Simulation summary

Task: estimate the r²SCAN result for SrSe<sub>2</sub>O<sub>5</sub> (P-1).
Answer: static dielectric constant 7.8

Q: What does r²SCAN give for HoOCl (P4/nmm)?
A: The static dielectric constant is 15.7.